Calculated properties

1. Fe7SnN2 (space group #123): r2SCAN mean Bader basin volume (Fe) 11.3 Å³, mean Bader basin volume (Sn) 18.9 Å³, mean Bader basin volume (N) 8.7 Å³